According to PBE, a (11-20) slab of ilmenite MgTiO3 (10.1 Å slab) has an electron affinity χ of 3.9 eV.